First-principles data

Task: estimate the r2SCAN on r2SCAN+rVV10 geometries result for an isolated slab with 6 metal-atom layers built from bulk ferroelectric Pca21 ZrO2 in the (010) orientation (polar axis c, with 1 H2O taken up on each face per 27 Å² cell) (remark: not checked against measurements; sensitive to the arrangement of H).
Answer: absolute difference in E_vac between the top and bottom surfaces 0.00 eV

Q: What does LDA on r2SCAN+rVV10 geometries give for an isolated slab with 5 metal-atom layers built from bulk antipolar Pbca Hf0.5Zr0.5O2 in the (211) orientation (indexed on a 10.0 × 5.2 × 5.1 Å cell, Hf and Zr in alternate planes, with 8 H2O taken up on each face per 90 Å² cell) (remark: not checked against measurements; some molecules are loosely bound and turn easily; sensitive to the arrangement of H)?
A: The absolute difference in E_vac between the top and bottom surfaces is 0.18 eV.

Q: What does r2SCAN on r2SCAN+rVV10 geometries give for an isolated slab with 6 metal-atom layers built from bulk P21/c HfO2 in the (001) orientation (with 1 HF taken up on each face per 26 Å² cell) (remark: not checked against measurements; sensitive to the arrangement of H)?
A: The absolute difference in E_vac between the top and bottom surfaces is 0.00 eV.